crystal; space group; functional; result
LuUF6; Fm-3m; r²SCAN+U; "principal component of the electric field gradient at the lutetium site 0.00 ×10²¹ V/m²; principal component of the electric field gradient at the uranium site 0.00 ×10²¹ V/m²; principal component of the electric field gradient at the fluorine site 3.99 ×10²¹ V/m²; electric field gradient asymmetry η at the fluorine nucleus 0.00"
HfNi2P2; P-3m1; r²SCAN; "principal component of the electric field gradient at the hafnium site -3.24 ×10²¹ V/m²; electric field gradient asymmetry η at the hafnium nucleus 0.00; magnitude of e²qQ/h at the Hf site 264 MHz; highest NQR transition frequency for Hf 56.5 MHz; principal component of the electric field gradient at the nickel site 3.33 ×10²¹ V/m²; electric field gradient asymmetry η at the nickel nucleus 0.00"
Y3Ag3SbS8; R-3m; r²SCAN; "principal component of the electric field gradient at the silver site 0.61 ×10²¹ V/m²; electric field gradient asymmetry η at the silver nucleus 0.35; principal component of the electric field gradient at the yttrium site 3.60 ×10²¹ V/m²; electric field gradient asymmetry η at the yttrium nucleus 0.05; principal component of the electric field gradient at the antimony site -2.99 ×10²¹ V/m²; electric field gradient asymmetry η at the antimony nucleus 0.00"
FrYbMnSe3; Cmcm; r²SCAN+rVV10; "principal component of the electric field gradient at the francium site 16.2 ×10²¹ V/m²; electric field gradient asymmetry η at the francium nucleus 0.27; principal component of the electric field gradient at the manganese site -4.21 ×10²¹ V/m²; electric field gradient asymmetry η at the manganese nucleus 0.13; magnitude of e²qQ/h at the Mn site 33.6 MHz; highest NQR transition frequency for Mn 10.0 MHz"